Crystal; System; Method; Remark; Result
free-standing (010) slab of nonpolar orthorhombic (Pbcn) HfO2 with 2 cation layers; orientation given in the axes of a 4.9 × 5.7 × 5.2 Å cell, both faces clean; r2SCAN+rVV10; "not checked against measurements; the k-mesh can miss a band edge"; electron affinity (from the bulk band edge, mean of both faces) 2.49 eV
free-standing (001) slab of monoclinic (P21/c) Hf0.5Zr0.5O2 with 7 cation layers; interleaved Hf and Zr atomic planes, adsorbate-free; one-shot HSE06 on r2SCAN+rVV10 orbitals and geometries; "not checked against measurements; the k-mesh can miss a band edge"; "electron affinity (from the bulk band edge, face with the higher vacuum level) 2.96 eV; electron affinity (from the bulk band edge, face with the lower vacuum level) 2.84 eV"
isolated slab with 6 metal-atom layers built from bulk ferroelectric Pca21 ZrO2 in the (010) orientation; c-axis polarization, substitution of 2 F for one O on both sides of the slab (2 per side, cell area 27 Å²); HSE06 on r2SCAN+rVV10 geometries; "not checked against measurements; it may have no barrier to the lower form; only metastable; the k-mesh can miss a band edge"; "electron affinity (from the bulk band edge, face with the higher vacuum level) 5.16 eV; electron affinity (from the bulk band edge, face with the lower vacuum level) 3.20 eV"
6-cation-layer rutile (P42/mnm) TiO2(100) slab in vacuum; under +2% biaxial strain, clean surfaces; one-shot HSE06 on r2SCAN+rVV10 orbitals and geometries; "not checked against measurements; one-shot gaps come out too wide in this compound; the k-mesh can miss a band edge"; electron affinity (from the bulk band edge, mean of both faces) 4.55 eV